Calculated properties

## Rb2MnF4 in I4/mmm
HSE12 results
remark: not the ground state
largest spin moment on one atom: 4.473 μB

## Cs2AlVTe4 in C2
r2SCAN+rVV10 results
largest spin moment on one atom: 2.025 μB
energy of mixing from CsVTe2 and CsAlTe2 in the C2/c structure: 3.581 meV/atom

## Rb2VCl3F in Immm
PBEsol+SOC results
remark: not the ground state
largest spin moment on one atom: 2.616 μB
largest orbital moment on one atom, in size: 0.050 μB

## UNI in P4/nmm
HSE06+D3(BJ) results
largest spin moment on one atom: 1.586 μB